Calculated properties

Cl2 adsorbed on hydroxylated monoclinic HfO2(-111), with 2.3 terminal OH, 2.3 bridging OH and 2.3 H2O per nm², molecularly adsorbed at 0.76 per nm² | HSE06-D3//r2SCAN+rVV10 (remark: not checked against measurements) | adsorption energy (negative if bound) -0.65 eV
α-cristobalite SiO2(101), θ(F) = 4.9 nm⁻², ligand transfer F* + CCl4 → Cl* + CFCl3, which hands Cl to a top Si atom (originally bonded to 3 O and 1 F), A = 1.63 nm² per surface cell | HSE06-D3(BJ)//r2SCAN+rVV10 with a ωB97M-V cluster correction (remark: r2SCAN+rVV10 missed its lab check on barriers; the saddle may be that of another motion) | activation barrier (from the adsorbed state) 2.61 eV | transition-state energy (relative to the separated reactants) 2.23 eV | reverse barrier (from the adsorbed products) 2.31 eV | overall barrier (largest rise from any state to a later one, desorption included) 2.61 eV
SiC [P63mc, no. 186], interstitial Cu at the (4,2) single Shockley stacking fault on the (0001) plane, 6H polytype, Zhdanov notation read towards the Si face, charge state +1 | r²SCAN (remark: not checked against measurements) | segregation energy (on the lowest site near the fault's middle, negative if bound, from the side of the polar fault on which the guest's energy is lower) -0.003 eV
Ru [P63/mmc, no. 194], ordered alloy with calcium at a site fraction x = 1/16 on the ruthenium sublattice, charge-neutral Ru15Ca cell with P-6m2 symmetry, under [0001] uniaxial tensile stress, remaining stresses zero | RPBE | true tensile stress (at 1% tensile strain) 3.68 GPa | true tensile stress (at 2.5% tensile strain) 8.67 GPa | true tensile stress (at 5% tensile strain) 15.4 GPa | true tensile stress (at 7.5% tensile strain) 20.2 GPa | true tensile stress (at 10% tensile strain) 23.0 GPa | true tensile stress (at 12.5% tensile strain) 24.6 GPa
reaction Rh(CH2CHCHCH2)(Cp)* → Rh(CH2CHCCH2)(Cp)* + H* on Rh(211) precovered with 1.7 (Cp) per nm², lateral cell area: 1.78 nm² | r2SCAN+rVV10//rev-vdW-DF2 (remark: the same calculation in rev-vdW-DF2 missed its lab check on clean surfaces' barriers; the layer rearranges into a higher form than its reference, and a lower one may exist; the search may have missed a lower arrangement of the layer; the slab's lower magnetic state isn't used) | activation barrier from the adsorbed reactant 0.62 eV | energy of the transition state relative to the gas-phase reactant -2.71 eV
reaction 2 MoOCl4(g) + 3 H2(g) → Mo(s) + MoO2Cl2(g) + 6 HCl(g) | optB88-vdW//rev-vdW-DF2 (remark: this method missed its lab check, putting depositions too far uphill) | electronic reaction energy 1.47 eV | reaction free energy with each gas at 1 bar (200 °C) -0.04 eV | reaction free energy with each gas at 1 bar (300 °C) -0.36 eV | reaction free energy with each gas at 1 bar (400 °C) -0.66 eV
monoclinic Ga2O3, Ga-site vacancy adjacent to N at the O position, Ga site with 4 O neighbours at a mean 1.84 Å and O site with 3 Ga neighbours at a mean 1.87 Å, magnetic moment 1 μ_B at q = -1 and 0 μ_B at q = -2, metastable configuration at q = -1 | HISS (remark: one charge is never the lowest (negative U); the host also self-traps holes; such barriers missed their lab check, and real ones can be far lower) | Marcus capture barrier (hole capture at charge -2) 0.18 eV
Mn ad-cluster of 4 atoms on Ir(111), lowest-energy structure found, unreacted with the surface | r2SCAN+rVV10 (remark: this method missed its lab check) | binding energy per atom against isolated adatoms (positive if bound) 0.01 eV | energy to detach one atom as an isolated adatom -0.06 eV | binding energy per atom against free atoms (positive if bound) 3.96 eV | energy to split into adsorbed clusters of 2 and 2 atoms 0.16 eV
a-In2O3, In atom (bonded to 5 O; 3.35 Å from the defect) at interstitial H (charge -1; as H on metal; nearest metals In at 1.9 Å, In at 2.0 Å, In at 2.8 Å, In at 3.3 Å and In at 3.6 Å) | LAK on r2SCAN geometries (remark: such values missed their lab check, which had only other elements; a learned potential made the glass; usually not the lowest form at this charge) | quadrupole coupling C_Q of ¹¹⁵In -253 MHz
gaseous Te(NEt2)(OH), name: (diethylamido)(hydroxo)tellurium | binary-encounter-Bethe (BEB) theory on G0W0 levels//ωB97X-D3(BJ) (remark: not checked against measurements) | electron energy at the peak of the ionization cross section 70 eV
β-Si3N4(0001) (NH2: 6.0 nm⁻², NH: 6.0 nm⁻²), band of the C-O stretch of CO bonded to Ru (the higher in wavenumber of 2 such; one mode per cell) at the reacting site after the step Ru(dmbd)(CO)3 → Ru(dmbd)(CO)2* + CO (dmbd = 2,3-dimethylbutadiene), A_cell = 1.5 nm² | r2SCAN+rVV10 (remark: the product may have lower forms) | mean length of the stretching bonds 1.160 Å | Cartesian force constant between the bond's two atoms (along the bond) 93.3 eV/Å²